First-principles data

crystal	space group	functional	remark	result	expt.
Bi4Mg(P2O7)4	P1, triclinic	r2SCAN meta-GGA	-	saturation magnetization 0.023 T; P(EF) -10 %	-
Ba4PdP2	I-42d, tetragonal	r2SCAN+rVV10	-	formation energy relative to the convex hull 0.0 meV/atom; energy of cohesion 3.98 eV per atom; density 5.21 g/cm³	-
ThSe	Fm-3m	HSE06 hybrid DFT	-	calculated band gap 0.0 eV	band gap 0 eV (a metal, no gap)
Zr3Mn2Au	P4/mmm, tetragonal	r2SCAN meta-GGA	-	saturation magnetization 0.48 T; P(EF) -4 %	-
Ce3Cm5N8	R-3m, rhombohedral	r2SCAN meta-GGA	-	ΔHf -1.6 eV per atom	-
Y2IrZn	Amm2, orthorhombic	r2SCAN meta-GGA	-	mean atoms-in-molecules (AIM) basin volume for Y 16.8 Å³; mean atoms-in-molecules (AIM) basin volume for Ir 32.4 Å³; mean atoms-in-molecules (AIM) basin volume for Zn 23.2 Å³	-
Mn2CoSn	Imm2, orthorhombic	r2SCAN meta-GGA	-	density of states at the Fermi level with spin-orbit coupling 0.56 per eV per atom	-
AgPdGaO4	Imma, orthorhombic	r2SCAN meta-GGA	-	stiffness matrix element C44 58.6 GPa; stiffness matrix element C55 38.6 GPa; stiffness matrix element C66 28.0 GPa	-
Ca2Pd6Ge	P-3m1, trigonal	r2SCAN meta-GGA	-	DOS(EF) 0.29 per eV per atom	-
Hf (hafnium)	Fmm2, orthorhombic	r2SCAN meta-GGA	-	spin contribution to the total magnetic moment with SOC 0.15 μB per formula unit	-
LaMnAs2	I4/mmm, tetragonal	r2SCAN meta-GGA	-	mean atoms-in-molecules (AIM) basin volume for La 22.1 Å³; mean atoms-in-molecules (AIM) basin volume for Mn 13.9 Å³; mean atoms-in-molecules (AIM) basin volume for As 26.6 Å³	-
Hf3Co4As4	Pm, monoclinic	r2SCAN meta-GGA	-	DOS(EF) 0.35 per eV per atom	-
C20H26CoF8N4O10	P-1, triclinic	r2SCAN+rVV10	-	stiffness matrix element C24 1.6 GPa; stiffness matrix element C25 1.2 GPa; stiffness matrix element C26 -2.0 GPa; stiffness matrix element C34 8.0 GPa; stiffness matrix element C35 0.5 GPa; stiffness matrix element C36 1.3 GPa	-
Y2ScIn3Te6	C2/m, monoclinic	r2SCAN+rVV10	-	ρλ product along the least favorable axis 871 ×10⁻¹⁶ Ω m²	-
V3WMn2	P4/mmm, tetragonal	r2SCAN meta-GGA	-	number of electrons in occupied 3d states per V atom 3.9; centroid of the occupied V 3d PDOS (EF = 0) -1.84 eV; number of electrons in occupied 5d states per W atom 5.1; centroid of the occupied W 5d PDOS (EF = 0) -2.43 eV; number of electrons in occupied 3d states per Mn atom 5.8; centroid of the occupied Mn 3d PDOS (EF = 0) -2.41 eV	-
YCu4In	F-43m, cubic	r2SCAN meta-GGA	-	average Y Bader charge 1.64 e; average Cu Bader charge -0.37 e; average In Bader charge -0.15 e	-
YZrW4	F-43m, cubic	r2SCAN meta-GGA	-	reflectance at 450 nm 61 %; reflectance at 550 nm 62 %; reflectance at 633 nm 59 %; reflectance at 650 nm 59 %	-
VRh3In2	P4/mmm, tetragonal	r2SCAN meta-GGA	-	bulk modulus B 185 GPa	-
RbPb2VCl8	P2/m, monoclinic	r2SCAN+U+rVV10 shifted to the HSE06 gap	-	long-wavelength index of refraction 1.89; clamped-ion dielectric permittivity ε(∞) 3.56; optical constant n at 589 nm 1.94; static electronic birefringence 0.041; birefringence at 589 nm 0.043; Vd 20	-
FeNiP	P4/nmm, tetragonal	r2SCAN meta-GGA	-	DOS(EF) 0.29 per eV per atom	-
Sr5(BO3)3Cl	C2221, orthorhombic	r2SCAN meta-GGA	-	electron mass parallel to the c-axis 0.52 mₑ; conduction-band effective mass along b 0.61 mₑ; electron m* (∥ a) 0.65 mₑ	-
Ca2ZrS4	Pbam, orthorhombic	r2SCAN meta-GGA	-	dE_g/dP -39.7 meV/GPa; calculated bandgap volume deformation potential αV 2.46 eV; calculated change in the smallest direct energy gap per unit volumetric strain 2.46 eV; bulk modulus (K) 61.9 GPa	-
RbLuGeS3	P21/m, monoclinic	r2SCAN+rVV10	-	shortest Ge–S bond length 2.31 Å; shortest Lu–S bond length 2.63 Å; shortest Rb–S bond length 3.31 Å	-
Np2Co2In	P4/mbm, tetragonal	r2SCAN meta-GGA	-	μ_Np 3.44 μB; μ_Co -1.25 μB	-
FeSi64	P-43m	r2SCAN meta-GGA	-	average electron effective mass 0.37 mₑ	-
Mg2AgGa5	I4/mmm, tetragonal	r2SCAN meta-GGA	-	shortest Ga–Ga distance 2.69 Å; shortest Mg–Ga bond length 2.80 Å; shortest Mg–Ag bond length 2.82 Å	-
VNiRhPt	I-4m2, tetragonal	r2SCAN meta-GGA	metallic, and in good metals electrons carry most of the heat	ratio of bulk to shear moduli (K/G) 1.99; vl 5.65 km/s; transverse wave speed cT 3.10 km/s; Debye sound velocity vD 3.45 km/s; Debye characteristic temperature 436 K; amorphous limit of the lattice thermal conductivity 1.2 W/(m K)	-
K2Zn3Cl8	C2/m	r2SCAN+rVV10	-	electron effective mass at 4° from the a axis 0.45 mₑ; conduction-band effective mass along b 0.47 mₑ; electron effective mass along a direction 4° from the reciprocal axis c* 0.52 mₑ	-
Ba4Ta2O9	P63/m	r2SCAN + spin-orbit coupling	-	valence-band spin splitting 0.00 meV; valence-band spin-splitting strength αv 0.00 eV Å; magnitude of the conduction-band spin splitting 0.00 meV; spin-splitting parameter α of the conduction band 0.00 eV Å	-
Ba2PdCuAl4	Amm2	r2SCAN meta-GGA	-	bulk modulus B 52 GPa	-
Zr5Zn3In	P63/mcm	r2SCAN meta-GGA	-	number of electrons in occupied 4d states per Zr atom 3.4; centroid of the occupied Zr 4d PDOS (EF = 0) -1.58 eV; number of electrons in occupied 3d states per Zn atom 9.9; centroid of the occupied Zn 3d PDOS (EF = 0) -7.21 eV; number of electrons in occupied 5s states per In atom 1.2; centroid of the occupied In 5s PDOS (EF = 0) -6.16 eV	-
B11 ZrAg	-	r2SCAN meta-GGA	-	Zr-site Vzz -1.51 ×10²¹ V/m²; asymmetry parameter η of the Zr EFG tensor 0.00; magnitude of CQ(Zr) 6.44 MHz; maximum zirconium nuclear quadrupole resonance (NQR) frequency 1.93 MHz; Ag-site Vzz -3.20 ×10²¹ V/m²; asymmetry parameter η of the Ag EFG tensor 0.00	-